Computed values

We ran ωB97X-D3(BJ) on the reactant complex of the gas-phase protolysis WBr5 + CH3CH(CH3)OH → W(CH3CH(CH3)O)Br4 + HBr (doublet) and found that its H-Br bond distance (bond that forms during the reaction) is 2.63 angstrom and its Mayer bond order for the hydrogen–bromine bond established in the course of the reaction is 0.00.